Computed values

titanium dioxide (TiO₂) (space group C2/m) by r²SCAN, harmonic -> minimum optical phonon frequency at q = 0 (r2SCAN, imaginary given as negative) 47 cm⁻¹, r2SCAN maximum zone-center phonon frequency without the nonanalytic correction 911 cm⁻¹, r2SCAN minimum phonon frequency ω_min over cell-doubling modes (< 0 if imaginary) 19 cm⁻¹, r2SCAN most negative phonon frequency (0 if no imaginary modes) 0 cm⁻¹, phonon cutoff frequency from r2SCAN 912 cm⁻¹, mode-averaged phonon frequency ω_avg from the r2SCAN meta-GGA 397 cm⁻¹; vs expt.: TiO2 (rutile, P42/mnm): highest zone-centre phonon 826 cm⁻¹ (single crystal, B2g mode)
MnBe₂As₂ (space group P3̄m1) by r²SCAN, harmonic -> minimum optical phonon frequency at q = 0 (r2SCAN, imaginary given as negative) 101 cm⁻¹, r2SCAN maximum zone-center phonon frequency without the nonanalytic correction 450 cm⁻¹, r2SCAN minimum phonon frequency ω_min over cell-doubling modes (< 0 if imaginary) 51 cm⁻¹, r2SCAN most negative phonon frequency (0 if no imaginary modes) 0 cm⁻¹, phonon cutoff frequency from r2SCAN 511 cm⁻¹, mode-averaged phonon frequency ω_avg from the r2SCAN meta-GGA 249 cm⁻¹
CsSc2Zr2N5 (space group R-3m) by r²SCAN, harmonic -> minimum optical phonon frequency at q = 0 (r2SCAN, imaginary given as negative) 50 cm⁻¹, r2SCAN maximum zone-center phonon frequency without the nonanalytic correction 631 cm⁻¹, r2SCAN minimum phonon frequency ω_min over cell-doubling modes (< 0 if imaginary) 30 cm⁻¹, r2SCAN most negative phonon frequency (0 if no imaginary modes) 0 cm⁻¹, phonon cutoff frequency from r2SCAN 653 cm⁻¹, mode-averaged phonon frequency ω_avg from the r2SCAN meta-GGA 337 cm⁻¹
Ni₅Ta₃O₁₂ (space group R3c) by r²SCAN, harmonic -> minimum optical phonon frequency at q = 0 (r2SCAN, imaginary given as negative) 73 cm⁻¹, r2SCAN maximum zone-center phonon frequency without the nonanalytic correction 798 cm⁻¹, r2SCAN minimum phonon frequency ω_min over cell-doubling modes (< 0 if imaginary) 56 cm⁻¹, r2SCAN most negative phonon frequency (0 if no imaginary modes) 0 cm⁻¹, phonon cutoff frequency from r2SCAN 798 cm⁻¹, mode-averaged phonon frequency ω_avg from the r2SCAN meta-GGA 327 cm⁻¹